Simulation summary

Calculations on CoRuPt₂Ni₄Si₈ in Cm with LDA (remark: doubtful: it includes the strain energy of another functional's geometry) yield a ΔEf of -0.6 eV atom⁻¹.
Calculations on Ti₂Rh₃Co₃ in P-4m2 with PBE yield a ΔEf of -0.4 eV atom⁻¹.
With r2SCAN, we obtain for ordered ZrSi₁.₅Ge₂.₅ in I-4m2 a ΔEf of 0.2 eV atom⁻¹.
Calculations on Li₈H₆O₆BrCl in Pm with PBEsol yield a ΔEf of -1.7 eV atom⁻¹.
With SevenNet-0 (machine-learned potential), we obtain for ordered Hf₀.₅Ti₀.₅Si in Pmc2₁ a ΔEf of -0.8 eV atom⁻¹.
Calculations on ZrSn₃Si₄S₂O₁₄ in Pm with PW91 (remark: doubtful: it includes the strain energy of another functional's geometry) yield a ΔEf of -2.0 eV atom⁻¹.
With LAK, we obtain for rock-salt SrTe (remark: doubtful: it includes the strain energy of another functional's geometry) a ΔEf of -1.9 eV atom⁻¹.
With PBEsol, we obtain for InGa4Al3As8 in Pm a ΔEf of -0.3 eV atom⁻¹.
With PBEsol, we obtain for Na₁₄Mn₂O₉ in P-3 a ΔEf of -1.3 eV atom⁻¹.
Calculations on Pb4SSeTe2 in R3m with PBE yield a ΔEf of -0.5 eV atom⁻¹.
With PBEsol, we obtain for 6H-ZnS a ΔEf of -0.8 eV atom⁻¹. As measured, ZnS (phase not stated) has a formation enthalpy of -205.18 kJ/mol (298.15 K).
Calculations on In₄GaSb₂As₃ in Cm with PBEsol yield a ΔEf of -0.1 eV atom⁻¹.
With optB88-vdW, we obtain for ordered TiCl₁.₅Br₁.₅ in Pm a ΔEf of -1.8 eV atom⁻¹.
Calculations on In₄PbTe₃ in I4/mcm with TPSS (remark: doubtful: it includes the strain energy of another functional's geometry) yield a ΔEf of -0.3 eV atom⁻¹.
Calculations on Sc₃In₂Ga₃BAl₃N₁₂ in P3 with PBEsol yield a ΔEf of -0.9 eV atom⁻¹.
With PBE, we obtain for K₂Se₃ in Cmc2₁ (remark: doubtful: it includes the strain energy of another functional's geometry) a ΔEf of -0.8 eV atom⁻¹.